Computed values

When SnO2 (cassiterite, tetragonal, P42/mnm) is measured, the density is 6.992 g/cm³ (X-ray).
Task: estimate the GGA-PBE result for fluorite-type SnO₂.
Answer: density 7.357 g cm⁻³, mean nearest-neighbour distance 2.227 angstrom, a-axis length 5.143 angstrom and shortest Sn–X distance (X any atom) 2.227 angstrom

In experiments on Ag (Fm-3m), the shear modulus is 29 GPa (polycrystal, cast block, average over directions, torsion), the Young's modulus is 79 GPa (fcc), the C11 is 123 GPa and the C12 is 93 GPa (single crystal, 300 K).
Task: estimate the LDA result for Ag.
Answer: density of states within about 0.2 eV of the Fermi energy 0.251 states/eV per atom, average Fermi velocity 14.72 10⁵ m/s, Voigt–Reuss–Hill shear modulus 37.04 GPa, E_VRH 101.6 GPa, elastic modulus C11 155.1 GPa and elastic modulus C12 120.8 GPa

Q: What does LDA give for BaRh₂P₂ in I4/mmm?
A: The density of states within about 0.2 eV of the Fermi energy is 0.688 states/eV per atom.

Task: estimate the HSE result for PbSnSSe in R3m (shear strain of +6.75% between the [11̄00] and [0001] directions).
Answer: calculated E_g^dir 0.416 eV